Simulation summary

Formula, Space group, System, Method, Remark, Result
ZnHgTe2, P-4m2, -, PBEsol, -, cell volume per atom 30.9 Å³/atom
1T-titanium(IV) selenide, P-3m1, "nanosheet, thickness of 4 layers", SCAN, -, N(E) within ~0.2 eV of E_F 0.225 states/eV per atom
MnFeRh2, Fm-3m, -, PET-OMat-S (machine-learned potential), -, Voigt–Reuss–Hill shear modulus 82.86 GPa; aggregate Young's modulus Y (VRH) 218.2 GPa; Γ-point frequency of the computational cell's topmost phonon branch 220.7 cm-1; energy relative to the composition-weighted average of FeRh and MnRh in their Pm-3m forms 16.50 meV atom⁻¹; isotropic Poisson ratio (VRH) 0.317; longitudinal acoustic velocity (polycrystalline average) 5.725 km s⁻¹
Li-Au-Ga-Pb compound Li4Au2GaPb, R3m, -, PBE, -, N(E) within ~0.4 eV of E_F 0.288 states/eV per atom
potassium scandium oxide KScO2, R-3m, "(11-20) surface, 9.6 Å thick", PBEsol, -, VBM depth below vacuum 3.81 eV
ScNbPS2, R3m, "sheet, 3 layers", PBE+D3(BJ), doubtful, E_vac − E_F 6.31 eV
Mo, Im-3m, "(110) surface, 15.6 Å film", PBE, -, nearest-neighbor distance averaged over all atoms 2.687 Å; film thickness (nucleus to nucleus) 13.23 Å; shortest interatomic distance 2.649 Å
K2BiSbTe4, C2/m, "(010) surface, 4.5 Å thick", SevenNet-l3i5 (machine-learned potential), -, E_surf 0.11 J/m2
ordered Sn0.5Si0.5O2, Pmn21, -, r2SCAN, -, formation energy -2.29 eV atom⁻¹
LiY3S3Se2, P-62m, -, SCAN, -, cell volume per atom 34.4 Å³/atom
Co-Cu compound CoCu, P-6m2, "(11-20) surface, 7.5 Å thick", PBEsol, -, total magnetic moment per atom 0.83 Bohr magnetons per atom
ordered InSe0.5S0.5, Pm, -, rev-vdW-DF2, -, cell volume per atom 28.5 Å³/atom
ordered Sc0.6In0.4N, C2/m, -, PBE, -, cell length a 10.71 Å; lattice parameter b 3.266 Å; unit-cell edge length c 7.970 Å; volumetric mass density 5.942 g/cm3; nearest-neighbor distance averaged over all atoms 2.259 Å; angle β between the conventional lattice vectors a and c 119.4 °
Ga2Al3P2As3, Cm, "Si substituting for Al (site 3 of 3), 16.7% Si", PBE, -, theoretical largest eigenvalue gap in the neighborhood of the Fermi level 1.165 eV; theoretical energy of the lowest unoccupied state relative to the highest occupied state 0.000 eV
TiSn2S6, C2/m, -, PBE+D3(BJ), -, theoretical energy of the lowest unoccupied state relative to the highest occupied state 0.151 eV
ordered Zr0.5Ti0.5N, R-3m, -, PBEsol, -, N(E) within ~0.4 eV of E_F 0.391 states/eV per atom